Computed values

formula, space group, case, theory, remark, result
CCCCC adsorbed on the Si-terminated CoSi₂(111) surface, -, -, rev-vdW-DF2, the surface itself rearranges, shortest bond from adsorbate C to surface Si 1.81 Å; shortest bond from adsorbate C to surface Co 1.92 Å; longest C-C bond length within the adsorbate 1.49 Å
the reaction 4/3 Al(N(CH3)2)3(g) + 1/2 [RhCl(PF3)2]2(g) → RhAl(s) + 1/3 AlCl3(g) + 2 PF3(g) + 4 CH3NCH2(g) + 2 H2(g), -, -, rev-vdW-DF2, "this method missed its lab check, putting depositions too far uphill", electronic reaction energy 3.71 eV; reaction free energy with each gas at 1 bar (200 °C) -1.89 eV; reaction free energy with each gas at 1 bar (300 °C) -2.88 eV; reaction free energy with each gas at 1 bar (400 °C) -3.86 eV
layer of surface-bound SiCl on (010)-oriented NiSi with nickel–silicon termination (unit cell with b < a < c), -, lateral cell area: 1.16 nm², rev-vdW-DF2, not checked against measurements; the surface itself rearranges, "mean formation energy per adsorbate (10.4 per nm², against SiH4(g), HCl(g) and H2(g)) -1.33 eV"
NH₃* + Br* → NH₂* + HBr* on the Mo/N-terminated β-Mo₂N(001) surface, -, -, RPBE//rev-vdW-DF2, the program warned about an electronic state, activation barrier from the separately adsorbed reactants 2.01 eV
wurtzite ZnO with Si replacing Zn at the 180° domain wall on (213̄0), -, "an IDB* broken by a kink at every 2.5 cells, which steps forward by shifting these kinks along, carrying one defect of charge +2 on every 89 Å² of wall", PBEsol on r²SCAN+rVV10 geometries, "not checked against measurements; uncorrected for its images' field, which can attract the wall", binding energy to the wall (positive if they attract) 0.186 eV; size of its energy difference between the two domains 0.001 eV
gas-phase reaction GeMe3(NC4H8) → GeMe3 + NC4H8, -, NC4H8: pyrrolidino, a collision-limit estimate on r²SCAN-D4//PBE0-D3(BJ), not checked against measurements, log10 of an upper bound on the high-pressure rate constant in s⁻¹ (200 °C) -11.5; log10 of an upper bound on the high-pressure rate constant in s⁻¹ (300 °C) -6.0; log10 of an upper bound on the high-pressure rate constant in s⁻¹ (400 °C) -2.2
"aqueous conversion of [CoF3(H2O)2]⁻ (trigonal bipyramidal, quartet) to [CoF3(H2O)3]⁻ (octahedral, quartet)", -, liquid water as the balancing species, PBE0-D3(BJ)/SMD//B3LYP-D4 with no outer waters, not checked against measurements, standard Gibbs energy change at 25 °C 21.0 kJ/mol
the gas-phase oxidative addition Pt(CH3)2(cod) + HI → PtH(CH3)2(cod)I, -, "cod: 1,5-cyclooctadiene", ωB97X-D3(BJ), -, "activation entropy at 298 K and 1 bar (from separated reactants, singlet path) -158.5 J/(mol K); zero-point contribution to the activation enthalpy (from separated reactants, singlet path) 6.3 kJ/mol"
"β-Si₃N₄(0001) (NH₂: 6.0 nm⁻², NH: 6.0 nm⁻²)", -, "etch step (*N)2(*NH)SiF + H2O(g) → (*N)2SiF(OH)···*NH2 (H2O adding across the Si-N back bond (to *NH); biaxially strained by +4%), 1.62 nm² slab model", HSE06-D3(BJ)//r²SCAN+rVV10, not checked against measurements, adsorption energy before reaction (negative if bound) -0.40 eV; reaction energy (from the separated reactants to the product) 0.54 eV
polar orthorhombic ZrO₂ with Ti substituting for 6.25% of the cations, -, "(111) film, equibiaxial strain +1%, one SQS realization (Zr₃₀Ti₂O₆₄), lowest unconstrained path found for polarization switching in 32 f.u.", r²SCAN+rVV10, -, volume per cation site (at the transition state) 33.95 Å³; theoretical band gap (at the transition state) 3.71 eV
adsorbed Ta(HBr)(NH)Br₄ species on the N-terminated (101̄1) facet of ε-phase TaN, -, -, RPBE//rev-vdW-DF2, "the same calculation in rev-vdW-DF2 missed its lab check; some starts fell apart, so it may be short-lived", "formation energy (against Ta(s), HBr(g), NH3(g) and H2(g)) -4.22 eV"
a 4-layer stack of BN in Ab Bc Ab Ba stacking, -, "sites lettered from the bottom, anions in capitals", LDA, not checked against measurements, lattice constant (fixed at the lone layer's) 2.489 Å; electrostatic potential step (vacuum above minus below) -0.1 mV; out-of-plane 2D polarization (positive upward) -0.001 pC/m
InGaZnO₄ in a low-density amorphous state at 4.75 g/cm³, -, "In atom (neighbours O at 2.04, 2.08, 2.19 and 2.28 Å; nearest metal Ga at 2.83 Å; 1.82 Å from the defect) with the most spin in its sphere at an O vacancy (charge +1; the missing O was bonded to 2 In and 1 Ga; nearest metals In at 1.8 Å, Ga at 2.0 Å, Zn at 3.0 Å, In at 3.1 Å and Ga at 3.4 Å)", r²SCAN, a learned potential made the glass; this form is never the stable one in HSE06, net s spin on the atom (in its PAW sphere) 0.061 electrons; net p spin on the atom (in its PAW sphere) 0.075 electrons; net d spin on the atom (in its PAW sphere) 0.013 electrons
Hf(MeCp)2Me(OMe) adsorbed on bare TiN(100), -, "not dissociated, surface concentration 0.56E14 cm-2", r²SCAN+rVV10, this method missed its lab check, adsorption energy (negative if bound) -1.41 eV
H2S adsorbed on bare anatase TiO2(001), -, "coverage 0.78 per nm², intact", RPBE-D3//r²SCAN+rVV10, "not checked against measurements; the real surface's reconstruction is left out; at best metastable, as a reacted form is lower in r2SCAN+rVV10; a bond of the surface opens", adsorption energy (negative if bound) -0.77 eV
tetragonal CuAl₂, "I4/mcm, #140", "(001) surface plane, outer planes as cut: Al4/Cu2/Al4/Cu2 at depths of 0.0/1.2/2.4/3.7 Å, axes: 6.0 × 6.0 × 4.9 Å", optB88-vdW//rev-vdW-DF2, not checked against measurements, surface energy (at mid-range chemical potentials) 0.94 J/m2
rearranged CH₂BrI⁺ → CH₂I⁺ + Br (gas phase), -, -, ωB97M-V//ωB97X-D3(BJ), not checked against measurements, dissociation energy at 0 K 1.58 eV
amorphous SiO2 with 4.1 OH per nm², -, "bis(2,4-dimethylpentadienyl)ruthenium adsorbed on a full inhibitor layer of (dimethylamino)trimethylsilane (bound by SiMe3(NMe2) + H* → SiC3H9* + C2H7N; 2.8 per nm²), 1.45 nm² cell", transition-state theory on optB88-vdW//r²SCAN+rVV10, not checked against measurements; one patch of a glass that a learned potential made; the slab has a lower form; with estimated vibrations, log10 of the rate constant of molecular desorption in s⁻¹ (150 °C) 10.2; log10 of the rate constant of molecular desorption in s⁻¹ (250 °C) 11.9; log10 of the rate constant of molecular desorption in s⁻¹ (350 °C) 13.0
transition structure for IrH₂Cl₃ formation from IrCl₃ and H₂ by gas-phase oxidative addition, -, step 2 of 2 on the triplet surface, ωB97X-D3(BJ), -, H-H distance (bond that the reaction breaks) 2.21 Å; H-H Mayer bond order (bond that the reaction breaks) 0.00; Ir-H distance (shorter bond that the reaction forms) 1.55 Å; Ir-H Mayer bond order (shorter bond that the reaction forms) 0.91; Ir-H distance (longer bond that the reaction forms) 1.57 Å; Ir-H Mayer bond order (longer bond that the reaction forms) 0.87
"In-Ga-Zn oxide (amorphous, 1:4:1 metal atomic ratio)", -, "O atom (bonded to 2 In and 2 Ga; 3.81 Å from the defect) at an O vacancy holding one H (charge +1; as H on metal; the missing O was bonded to 1 In and 2 Ga; nearest metals Ga at 1.7 Å, Ga at 1.9 Å, In at 2.2 Å, Ga at 3.4 Å and In at 3.4 Å)", LAK on r²SCAN geometries, such values missed their lab check; a learned potential made the glass, quadrupole coupling C_Q of ¹⁷O 2.14 MHz
5-atom Bi cluster on the W(110) surface, -, "lowest-energy isomer identified, without surface reaction", RPBE, the same calculation in r2SCAN+rVV10 missed its lab check, binding energy per atom against isolated adatoms (positive if bound) -0.10 eV; binding energy per atom against free atoms (positive if bound) 3.68 eV; energy to split into adsorbed clusters of 3 and 2 atoms -0.05 eV
N vacancy near the heterointerface of Al₀.₂₅Ga₀.₇₅N grown pseudomorphically on GaN(0001), -, "4.1 Å into the Al0.25Ga0.75N from interface 2, the N face, (000-1), of GaN against Al0.25Ga0.75N, at a site bonded to 1 Al + 3 Ga, Fermi level at the VBM of GaN, against N2 molecules", HISS, one site in one model; not checked against measurements, formation energy (charge +3) -0.13 eV; formation energy (charge +2) 0.73 eV; formation energy (charge +1) 1.54 eV; formation energy (charge 0) 5.12 eV; formation energy (charge -1) 8.89 eV
the aqueous cleavage of the Si-O bond of SiF3-OSiH3 (a cluster model of SiO2) by H3PO4, -, "3 further explicit waters, etchant at 1 mol/L, an alternative to the lowest path found, associative path", r²SCAN-D4/SMD//B3LYP-D4, "this method missed its lab check; rough, as a constrained structure stands in for a saddle", Gibbs energy barrier at 25 °C (largest rise from the reactants or any minimum reached first) 45.4 kJ/mol
WS2, -, "recoiling S atom, 2H polytype, bonded to 3 W, 150-atom cell at 0 K, at r2SCAN+rVV10's lattice, kicked about 3° off the line of one of its bonds, away from that neighbour, 98° from pointing at a bonded neighbour, 133° from the c axis, on a line that passes 0.3 Å from the S atom 4.8 Å ahead, one trajectory after a recoil of 9.95 eV", r²SCAN molecular dynamics, -, time of the highest potential energy 71.3 fs; distance of the struck atom from its site (at the highest potential energy) 2.85 Å; closest S-S approach in the cell 1.78 Å; closest S-W approach in the cell 2.17 Å; closest W-W approach in the cell 2.96 Å